{"compound": "Al32Ge15SiS16", "space_group": "P-4, #81", "method": "r²SCANh", "theoretical E_gap [eV]": 1.91}
{"compound": "ScV3O9", "space_group": "C2/c", "method": "hybrid DFT (HSE06)", "theoretical E_gap [eV]": 4.11}
{"compound": "CeSiBO5", "space_group": "P3_1, #144", "method": "hybrid DFT (HSE06)", "theoretical E_gap [eV]": 4.69}
{"compound": "MgZr2", "space_group": "R-3m", "method": "DFT (r2SCAN)", "theoretical E_gap [eV]": 0.00}